Computed values

## YZn₃N₃ (P6₃/m)
HSE06 hybrid DFT results
average volume per atom: 14.0 Å³ per atom

## Li2CuN (Pbcm)
HSE06 hybrid DFT results
average volume per atom: 11.1 Å³ per atom

## Bi₂₅O₂₄Cl₂₇ (Cm)
r²SCAN+rVV10 results
average volume per atom: 19.8 Å³ per atom

## Cs2Cu3SnF12 (R-3m)
r²SCAN+rVV10 results
average volume per atom: 16.1 Å³ per atom

## Tl₄BaSnTe₄ (P2/m)
r²SCAN+rVV10 results
average volume per atom: 35.7 Å³ per atom

## MgMn₃Rh₄Te₄ (P4̄m2)
r2SCAN meta-GGA results
average volume per atom: 19.5 Å³ per atom

## Cs2CdTcCl6 (Fm-3m)
r2SCAN meta-GGA results
average volume per atom: 29.3 Å³ per atom

## K₂Mn₃S₄ (C2/m)
r²SCAN+rVV10 results
average volume per atom: 22.7 Å³ per atom

## Cs₂NiAs₂ (Cmcm)
r2SCAN meta-GGA results
average volume per atom: 32.4 Å³ per atom

## PrInN₂ (Pna2₁)
r2SCAN meta-GGA results
average volume per atom: 18.2 Å³ per atom

## SrAuSn3 (I4mm)
r2SCAN meta-GGA results
average volume per atom: 27.8 Å³ per atom

## LaAc3Fe4O12 (Im-3)
r²SCAN+U results
average volume per atom: 12.5 Å³ per atom